Simulation summary

methylated amorphous SiO2 (a model of SiOCH), with 2.8 Si-CH3 and 1.4 OH per nm², butylsilane adsorbed, 1.45 nm² cell by transition-state theory on r2SCAN+rVV10 (remark: not checked against measurements; one patch of a glass that a learned potential made; the slab may have a lower form) => Arrhenius activation energy of molecular desorption (250 °C) 0.49 eV, log10 of the prefactor of molecular desorption in s⁻¹ (250 °C) 17.4, log10 of the rate constant of molecular desorption in s⁻¹ (150 °C) 11.5, log10 of the rate constant of molecular desorption in s⁻¹ (250 °C) 12.7
clean (111) surface of copper, RuO4 adsorbed on a full inhibitor layer of CF3COOH (bound by CF3COOH → C2O2F3* + ½ H2; 6.1 per nm²), less one molecule per cell,, surface cell area 1.48 nm² by transition-state theory on rev-vdW-DF2//r2SCAN+rVV10 (remark: not checked against measurements; the inhibitors move aside, over an unknown barrier; with estimated vibrations) => Arrhenius activation energy of molecular desorption (250 °C) 2.38 eV, log10 of the rate constant of molecular desorption in s⁻¹ (150 °C) -11.4, log10 of the rate constant of molecular desorption in s⁻¹ (250 °C) -5.9, log10 of the rate constant of molecular desorption in s⁻¹ (350 °C) -2.3
amorphous HfO2 with 6.7×10¹⁴ OH/cm², HfCl4 adsorbed on a full inhibitor layer of acetic acid (bound by AcOH + OH* → C2H3O2* + H2O; 6.7 per nm²), less one molecule per cell,, surface cell area 1.19 nm² by transition-state theory on optB88-vdW//r2SCAN+rVV10 (remark: not checked against measurements; one patch of a glass that a learned potential made; with estimated vibrations) => Arrhenius activation energy of molecular desorption (250 °C) 1.64 eV, log10 of the rate constant of molecular desorption in s⁻¹ (150 °C) -1.3, log10 of the rate constant of molecular desorption in s⁻¹ (250 °C) 2.4, log10 of the rate constant of molecular desorption in s⁻¹ (350 °C) 4.9
amorphous Si3N4 with 4.3 NH2 and 4.3 NH per nm², (cyclopentadienyl)tris(dimethylamido)hafnium adsorbed on a full inhibitor layer of CF3COOH (bound by CF3COOH + NH2* → C2O2F3* + NH3; 3.4 per nm²), 1.16 nm² cell by transition-state theory on optB88-vdW//r2SCAN+rVV10 (remark: not checked against measurements; one patch of a glass that a learned potential made; the slab has a lower form; with estimated vibrations) => Arrhenius activation energy of molecular desorption (250 °C) 0.94 eV, log10 of the rate constant of molecular desorption in s⁻¹ (150 °C) 7.9, log10 of the rate constant of molecular desorption in s⁻¹ (250 °C) 10.1, log10 of the rate constant of molecular desorption in s⁻¹ (350 °C) 11.5
clean (110) surface of molybdenum, TaCl5 adsorbed on a full inhibitor layer of (dimethylamino)trimethylsilane (bound by SiMe3(NMe2) → SiC5H14N* + ½ H2; 2.0 per nm²), less one molecule per cell,, surface cell area 1.54 nm² by transition-state theory on rev-vdW-DF2//r2SCAN+rVV10 (remark: not checked against measurements; with estimated vibrations) => Arrhenius activation energy of molecular desorption (400 °C) 4.34 eV, log10 of the rate constant of molecular desorption in s⁻¹ (250 °C) -24.2, log10 of the rate constant of molecular desorption in s⁻¹ (400 °C) -14.9, log10 of the rate constant of molecular desorption in s⁻¹ (550 °C) -9.0
bare Ru(0001), bis(ethylcyclopentadienyl)ruthenium adsorbed on a full inhibitor layer of bis(dimethylamino)dimethylsilane (bound by SiMe2(NMe2)2 → SiC6H17N2* + ½ H2; 1.9 per nm²), less one molecule per cell,, 1.57 nm² cell by transition-state theory on optB88-vdW//r2SCAN+rVV10 (remark: not checked against measurements; with estimated vibrations) => Arrhenius activation energy of molecular desorption (250 °C) 1.21 eV, log10 of the rate constant of molecular desorption in s⁻¹ (150 °C) 3.8, log10 of the rate constant of molecular desorption in s⁻¹ (250 °C) 6.6, log10 of the rate constant of molecular desorption in s⁻¹ (350 °C) 8.5
amorphous TiO2 with 4.1×10¹⁴ OH/cm², H2O adsorbed on a full inhibitor layer of aniline (bound by aniline + OH* → C6H6N* + H2O; 2.7 per nm²), surface cell area 1.46 nm² by transition-state theory on rev-vdW-DF2//r2SCAN+rVV10 (remark: r2SCAN+rVV10 missed its lab check on layers' densities and losses; one patch of a glass that a learned potential made) => Arrhenius activation energy of molecular desorption (250 °C) 0.47 eV, log10 of the rate constant of molecular desorption in s⁻¹ (150 °C) 10.6, log10 of the rate constant of molecular desorption in s⁻¹ (250 °C) 11.7, log10 of the rate constant of molecular desorption in s⁻¹ (350 °C) 12.4, log10 of the rate constant of molecular desorption in s⁻¹ (450 °C) 12.9
bare tetragonal W2N(001), of the β-Mo2N type, H2 adsorbed, surface cell area 1.46 nm² by transition-state theory on optB88-vdW//r2SCAN+rVV10 (remark: not checked against measurements; its electronic state is in doubt; the adsorbed molecule has a nearly broken bond; the slab has a lower form) => Arrhenius activation energy of molecular desorption (250 °C) 0.55 eV, log10 of the rate constant of molecular desorption in s⁻¹ (150 °C) 8.9, log10 of the rate constant of molecular desorption in s⁻¹ (250 °C) 10.2, log10 of the rate constant of molecular desorption in s⁻¹ (350 °C) 11.0, log10 of the rate constant of molecular desorption in s⁻¹ (450 °C) 11.6
clean (110) surface of tungsten, hexanethiol adsorbed, surface cell area 1.13 nm² by transition-state theory on optB88-vdW//r2SCAN+rVV10 (remark: not checked against measurements) => Arrhenius activation energy of molecular desorption (250 °C) 1.95 eV, log10 of the rate constant of molecular desorption in s⁻¹ (150 °C) -4.3, log10 of the rate constant of molecular desorption in s⁻¹ (250 °C) 0.2, log10 of the rate constant of molecular desorption in s⁻¹ (350 °C) 3.2, log10 of the rate constant of molecular desorption in s⁻¹ (450 °C) 5.3
clean a-Al2O3 surface, MoCl5 adsorbed on a full inhibitor layer of (dimethylamino)trimethylsilane (bound by SiMe3(NMe2) → SiC4H12N* + CH3*; 0.9 per nm²), surface cell area 1.11 nm² by transition-state theory on r2SCAN+rVV10 (remark: not checked against measurements; one patch of a glass that a learned potential made; with estimated vibrations) => Arrhenius activation energy of molecular desorption (400 °C) 1.25 eV, log10 of the prefactor of molecular desorption in s⁻¹ (400 °C) 18.0, log10 of the rate constant of molecular desorption in s⁻¹ (250 °C) 5.9, log10 of the rate constant of molecular desorption in s⁻¹ (400 °C) 8.6, log10 of the rate constant of molecular desorption in s⁻¹ (550 °C) 10.3
Cu2O(100) slab with 5.6 bridge-bonded OH per nm² (native Cu oxide model), (benzene)(1,3-cyclohexadiene)ruthenium adsorbed, surface cell area 1.43 nm² by transition-state theory on HSE06-D3(BJ)//r2SCAN+rVV10 (remark: not checked against measurements) => Arrhenius activation energy of molecular desorption (250 °C) 0.97 eV, log10 of the rate constant of molecular desorption in s⁻¹ (150 °C) 6.0, log10 of the rate constant of molecular desorption in s⁻¹ (250 °C) 8.2, log10 of the rate constant of molecular desorption in s⁻¹ (350 °C) 9.7, log10 of the rate constant of molecular desorption in s⁻¹ (450 °C) 10.8
bare TiN(100), butylphosphonic acid adsorbed, 1.16 nm² cell by transition-state theory on r2SCAN+rVV10 (remark: not checked against measurements; the adsorbed molecule has all but reacted) => Arrhenius activation energy of molecular desorption (250 °C) 1.69 eV, log10 of the prefactor of molecular desorption in s⁻¹ (250 °C) 20.9, log10 of the rate constant of molecular desorption in s⁻¹ (150 °C) 0.8, log10 of the rate constant of molecular desorption in s⁻¹ (250 °C) 4.7, log10 of the rate constant of molecular desorption in s⁻¹ (350 °C) 7.3, log10 of the rate constant of molecular desorption in s⁻¹ (450 °C) 9.1